Within r2SCAN+rVV10, Cs3Ca2US6 in C2/m is found to have a splitting between the top valence band and the next same-spin band of 0.63 eV and an energy distance to the opposite-spin VBM of 0.68 eV.

Ba2TeBr2F in Ibam was studied in HSE06, where its computed band-gap energy equals 0.00 eV.

Within r2SCAN, BaPd4In2Sn in R-3m is found to have a maximum ρλ over the transport axes of 33.1 ×10⁻¹⁶ Ω m².

Ba2AgZnSn2 in P-6m2 was studied in r2SCAN, where its V/N equals 32.5 Å³ per atom.